Compound  Symmetry  Case  Method  Remark  Result  lab value
Sc3IrO6  R-3  -  r2SCAN, at 300 K  -  density-of-states mass of the electrons 8.62 mₑ; density-of-states mass of the holes 8.16 mₑ  -
orthorhombic ordered Mg0.25Zn0.75O  Pmn21, No. 31  -  DFT-r2SCAN  -  shear modulus 44 GPa; Young's modulus 119 GPa  -
beta-CdP2  P43212, No. 96  N at an interstitial site  DFT-r2SCAN  -  volume that one added N atom takes up 14.0 Å³; change of the cell's net moment with one N atom added 1 μB  -
tetragonal SnZn16Mg15S32  I-4m2, No. 119  -  DFT-r2SCAN  -  electronic permittivity by r2SCAN 4.72  -
orthorhombic Zn2Cd3TeSe4  Imm2, No. 44  (010) face  r2SCAN+rVV10  -  surface energy 0.5 J/m2  -
monoclinic Cr16Hf15Si16  Cm, No. 8  nonmagnetic calculation  DFT-r2SCAN  -  volume 15 Å³/atom  -
tetragonal Sn3AuSr  I4mm, No. 107  -  DFT-r2SCAN  -  density 7.66 g/cm³; energy above competing phases 46 meV/atom; cohesive energy 3.44 eV/atom; states at Fermi level 0.27 per eV per atom  -
monoclinic Sn4Bi2Se7  C2/m, No. 12  neutral vacant Bi site, Bi-rich chemical potentials  r2SCAN+rVV10  -  formation energy 0.7 eV  -
Ba2ZnAs2  Ibam  neutral Zn vacancy  DFT-r2SCAN  -  change of the net moment by a vacancy 0.00 μB  -
triclinic FeBi17Y6O36  P1, No. 1  -  DFT-HSE06  -  theoretical band gap 3.3 eV  -
tetragonal Ir4Rh  I4/m, No. 87  -  DFT-r2SCAN  -  theoretical band gap 0.0 eV  -
monoclinic CdCu2SiTe2S2  C2, No. 5  -  HSE06 with spin-orbit coupling where it matters, at 300 K  -  density-of-states mass of the holes in HSE06 0.48 mₑ  -
MgZn2S3  Cmc21  -  the study of doping limits (r2SCAN+rVV10, against HSE06's band edges)  -  n-type doping limit below the conduction-band bottom 0.37 eV; p-type doping limit above the valence-band top -0.06 eV  -
tetragonal SnCu8  I4/mmm, No. 139  -  DFT-PBEsol  -  volume 12 Å³/atom  -
hexagonal V2Ti3Si3  P63/mcm, No. 193  (0001) face  the study of adsorption in BEEF-vdW (on RPBE's structures)  -  spread of the adsorption energy of H over BEEF-vdW's ensemble 0.09 eV; spread of the adsorption energy of OH over BEEF-vdW's ensemble 0.29 eV; spread of the adsorption energy of H less that of OH over BEEF-vdW's ensemble 0.23 eV  -
tetragonal BiPt2Nd5  I4/mcm, No. 140  -  DFT-r2SCAN  -  formation energy -1.0 eV/atom  -
AlB2-type ZrB2  P6/mmm, No. 191  H at an interstitial site  DFT-r2SCAN  in a cell of 18 atoms  binding energy of one added H atom -1.54 eV; volume that one added H atom takes up 2.2 Å³  -
MgZnTeSe  R3m  -  DFT-HSE06  -  theoretical band gap 2.5 eV  -
monoclinic V5S8  C2/m, No. 12  -  r2SCAN+rVV10  -  magnetic moment 0.0 μB/atom  -
trigonal In2Te  P-3m1, No. 164  (10-10) face  r2SCAN+rVV10  -  surface energy 0.4 J/m2  -
half-Heusler SnCoNb  -  -  DFT-HSE06  -  theoretical least direct gap 1.69 eV  -
orthorhombic Sr3Tl2O6  Pbam, No. 55  -  DFT-HSE06  -  theoretical least direct gap 1.83 eV  -
ZrTe4  I41/a  -  DFT-r2SCAN  -  bulk modulus 35 GPa  -
WC-type VN  P-6m2  (11-22) surface  DFT-r2SCAN  -  work function 3.3 eV  VN (Fm-3m): work function 3.56 eV
NbRhGe  Pnma  (012) surface  r2SCAN+rVV10  -  work function 4.4 eV  -
Mg16Sn15GeO48  R3  -  r2SCANh  -  formation energy -2.3 eV/atom  -
tetragonal Pd9TiLa2  P4/mmm, No. 123  (113) face  DFT-r2SCAN  -  work function 3.9 eV  -
monoclinic Ta7Zn8BiO28  Cm, No. 8  -  r2SCANh  -  theoretical band gap with spin-orbit coupling 2.87 eV; density 6.86 g/cm³; energy above competing phases 128 meV/atom  -
orthorhombic GaZr3O  Cmcm, No. 63  -  DFT (LDA)  -  magnetic moment 0.0 μB/atom  -
defect chalcopyrite Ga2CdSe4  I-4, No. 82  -  DFT-HSE06  -  theoretical least direct gap 2.42 eV; theoretical band gap with spin-orbit coupling 2.27 eV  smallest direct gap 2.32 eV (thiogallate, 300 K, allowed transition, optical), band gap 2.43 eV (single crystal, photoelectric measurements)
orthorhombic CoFeZr  Imma, No. 74  (211) face  DFT-r2SCAN  -  work function 4.0 eV  -
hexagonal Sm4BaSi3O12Se  P-6, No. 174  -  DFT-HSE06  4f levels left out  theoretical least direct gap 3.56 eV; theoretical band gap with spin-orbit coupling 3.52 eV  -